Simulation summary

We ran optB88-vdW on an isolated sheet of BiSbSTe₂ (#160) (2-layer stack) (remark: doubtful) and found that its electron affinity (EA) is 4.15 eV. When an isolated sheet of GaAsP₂Se₆ (#146) (4-layer stack) is calculated with PBE+rVV10L (remark: doubtful), the electron affinity (EA) is 4.43 eV. When the (001) surface of InScO₃ (#12) (film 13.1 angstroms in thickness) is calculated with PBE, the electron affinity (EA) is 3.94 eV. When an isolated sheet of PtS₂ (#164) (2-layer stack) is calculated with PBE+D3(BJ), the electron affinity (EA) is 4.73 eV.